DFT results

According to r2SCAN ΔSCF on r2SCAN+rVV10 geometries, a C atom (in C11H19O2; bonded to H and 2 C) of reacted 2,2,6,6-tetramethyl-3,5-heptanedione (enol) (split into C11H19O2 (on Cu) and H (on O)) on Cu$_{2}$O(111) (clean surface) (coverage 0.81 per nm²) (remark: not checked against measurements; another termination may be more stable; the surface is metastable, as it has a lower form; includes a rearrangement of the slab; other products may be lower) has an initial-state part of the C 1s shift (relative to C bonded to H and 2 C in gaseous Hthd) of 1.01 eV.